| Compound | Case | Functional | Remark | Result |
|---|---|---|---|---|
| OH,H-co-terminated Si(100)-(2×1), one OH and one H per dimer, with same-side placement of every OH in the row | etch step (*Si)2(*SiH)Si(OH) + HCl(g) → (*Si)2(*SiH)SiCl + H2O(g) (HCl replacing OH), 1.18 nm² cell | r2SCAN+rVV10 | - | Si-Cl separation at the saddle point (bond formed in the reaction) 2.30 Å; O-H separation at the saddle point (bond formed in the reaction) 0.97 Å; chlorine-hydrogen distance in the transition-state geometry, for the bond that breaks 2.34 Å; silicon-oxygen distance in the transition-state geometry, for the bond that breaks 2.19 Å; lower bound on the imaginary frequency of the transition state 121 cm⁻¹ |
| Ge(111) surface with each topmost Ge atom bonded to one H atom | etch step (*Ge)SiHF2 + HCl(g) → *GeH + SiHClF2(g) (HCl breaking the last Si-Ge back bond), 1.25 nm² cell | r2SCAN+rVV10 | - | Si-Cl distance at the transition state (a bond that the reaction forms) 2.59 Å; Ge-H distance at the transition state (a bond that the reaction forms) 1.88 Å; chlorine–hydrogen separation in the transition state for the bond that breaks 1.71 Å; silicon–germanium separation in the transition state for the bond that breaks 2.69 Å; lower bound on the imaginary frequency of the transition state 623 cm⁻¹ |
| Cl-terminated Si0.5Ge0.5(100)-(2×1) (one Cl per dimer atom) | reaction Cl* + SiHCl3 → H* + SiCl4, 1.22 nm² cell | r2SCAN+rVV10 | one random arrangement of the alloy | dTS(Si–Cl) of the bond formed in the reaction 2.32 Å; dTS(H–Ge) of the bond formed in the reaction 1.75 Å; Si–H separation at the saddle point for the bond that breaks 1.66 Å; Cl–Ge separation at the saddle point for the bond that breaks 2.61 Å; lower bound on the imaginary frequency of the transition state 165 cm⁻¹; zero-point energy correction to the transition-state energy relative to the separated reactants -0.03 eV |
| silanol-terminated alpha-cristobalite SiO2 (101) surface, 4.9 OH nm⁻², all single silanols | etch step (*O)3Si(OH) + HCl(g) → (*O)2SiCl(OH) + *OH (HCl breaking the Si-O back bond), 1.63 nm² cell | r2SCAN+rVV10 | - | Si-Cl separation at the saddle point (bond formed in the reaction) 2.22 Å; O-H separation at the saddle point (bond formed in the reaction) 0.98 Å; chlorine-hydrogen distance in the transition-state geometry, for the bond that breaks 2.13 Å; silicon-oxygen distance in the transition-state geometry, for the bond that breaks 1.97 Å; lower bound on the imaginary frequency of the transition state 33 cm⁻¹ |